HSE06 ΔSCF on r²SCAN+rVV10 geometries predicts that an N atom (in C8H24N4O3Ta; bonded to 2 C and Ta; accepting an H bond from O; N-C 1.43 to 1.47 Å, N-Ta 2.17 Å; one of 3 alike) of the adsorbed product of the step O-Ta(NMe2)4* + O3 → O-Ta(NMe2)3(NMeCH2-OOOH)* (earlier: Ta(NMe2)5 binds at O-H and loses NMe2 as HNMe2) on (101) surface of α-cristobalite SiO<sub>2</sub> with a single-silanol density of 4.9 nm⁻² (coverage 0.61 per nm²) (remark: not checked against measurements; the product may have lower forms) has a N 1s binding energy shift with respect to N bonded to 2 C and Ta in gaseous pentakis(dimethylamido)tantalum, average of 5 such atoms of 0.54 eV.